r2SCAN run on Ta5Mo (space group C2/m) finished: shear modulus = 66.7 GPa, Young's modulus = 181 GPa, Poisson ratio = 0.36, density = 15.7 g/cm³, hydrostatic bulk modulus = 212 GPa, universal anisotropy index = 0.05
r2SCAN run on Sc5TiAl3 (space group P63/mcm) finished: shear modulus = 51.7 GPa, Young's modulus = 127 GPa, Poisson ratio = 0.22, density = 3.17 g/cm³, hydrostatic bulk modulus = 76.3 GPa, universal anisotropy index = 0.19
r2SCAN run on Al₆Re (space group Cmcm) finished: shear modulus = 79.0 GPa, Young's modulus = 195 GPa, Poisson ratio = 0.23, density = 5.15 g/cm³, hydrostatic bulk modulus = 122 GPa, universal anisotropy index = 0.13; vs observed: density = 5.1 g/cm³ (X-ray)
r2SCAN run on D1a Ni₄Mo finished: shear modulus = 97.4 GPa, Young's modulus = 258 GPa, Poisson ratio = 0.33, density = 9.70 g/cm³, hydrostatic bulk modulus = 249 GPa, universal anisotropy index = 1.1; vs observed: Ni0.8Mo0.2 (alloy, Fm-3m): Young's modulus = 189 GPa (film, electrodeposited, 29 wt% Mo, about 6 nm grains, nanoindentation)